Computed values

crystal  space group  system  method  mean surface energy [J/m²]  mean tensile surface stress averaged over directions [N/m]
monoclinic Hg₂Ge₂AsP₃  C2  (201̄) face, Hg termination above P and, on the other side, P termination above Ge  DFT (r2SCAN)  0.67  -0.2
hexagonal ZrIrSn intermetallic  P6̄2m  (0001) face, Ir₂Sn₃ termination above Zr₃Ir and, on the other side, Zr₃Ir termination above Ir₂Sn₃  DFT (r2SCAN)  1.82  0.4